First-principles data

MnRuAs in P-62m, No. 189, couplings: response, transition: Curie, tesla: 5; UppASD on linear response in r2SCAN; peak entropy change in 5 T: 2.8 J/(kg K); peak entropy change in 5 T per volume: 24 mJ/(cm³ K)